First-principles data

r²SCAN run on amorphous InGaZnO₄, Zn atom (with a share of the trapped electrons; neighbours O at 1.85, 1.88 and 1.95 Å; nearest metal In at 2.89 Å; 3.29 Å from the defect) at an O vacancy (charge 0; the missing O was bonded to 2 Ga and 1 Zn; nearest metals In at 2.1 Å, Zn at 2.1 Å, Ga at 2.2 Å, Ga at 2.9 Å and In at 3.2 Å) (remark: a learned potential made the glass) finished: additional s electron count in the atom's sphere compared with its defect-free value = 0.06